DFT results

formula & space group & system & method & remark & E_form [eV] \\
\hline
tetragonal Ir4La2GeSi3 & #115 & V(Si)⁰ defect (5-fold site), relative to the pure elements, supercell of 30 atoms & DFT-PBEsol & - & 3.97 \\
ZrSHCl & R3m & neutral Cl interstitial, 28-atom cell, from the pure elements & HSE06+D3(BJ) & doubtful: it includes the strain energy of another functional's geometry & 2.93 \\
PbSi2C3 & P3m1 & neutral Si vacancy (site 1 of 4), 36-atom cell, from the pure elements & vdW-DF3-opt2 & - & 2.28 \\
TaCu2Al & P4/mmm & neutral Al-on-Cu antisite, 32-atom cell, from the pure elements & r²SCAN+SOC & doubtful: it includes the strain energy of another functional's geometry & -0.03 \\
triclinic Nb5S2 & #2 & V(Nb)⁰ defect (13-fold site), 28-atom simulation cell, Nb-rich chemical potentials & hybrid DFT (HSE06) & doubtful: it includes the strain energy of another functional's geometry & 1.71 \\
trigonal Al2Ga6AsSb7 & #156 & Ga(Al)⁰ defect (site 1 of 2), relative to the pure elements, supercell of 48 atoms & MACE-MPA-0+D3(BJ) (machine-learned potential) & - & -0.06 \\
orthorhombic ZnZr3N & #63 & V(Zr)⁰ defect (14-fold site), relative to the pure elements, supercell of 30 atoms & DFT (LDA) & doubtful: it includes the strain energy of another functional's geometry & 4.27 \\
SrPt3Ga2 & P6/mmm & neutral H interstitial, 36-atom cell, from the pure elements & hybrid DFT (HSE06) & doubtful: it includes the strain energy of another functional's geometry & 0.35 \\
tetragonal Ga7As2Sb5 & #119 & V(Ga)⁰ defect (site 3 of 4), relative to the pure elements, supercell of 28 atoms & r²SCAN+rVV10 & - & 2.87 \\
tetragonal VNbB & #139 & v(B)⁰ defect, relative to the pure elements, supercell of 30 atoms & hybrid DFT (HSE06) & doubtful: it includes the strain energy of another functional's geometry & 3.68 \\
orthorhombic Ga5InAs3Sb3 & #25 & As(Sb)⁰ defect (site 1 of 3), relative to the pure elements, supercell of 24 atoms & DFT-PBEsol & - & -0.40 \\
monoclinic InAgBaP2 & #12 & V(In)⁰ defect, relative to the pure elements, supercell of 30 atoms & DFT (r2SCAN) & - & 2.32 \\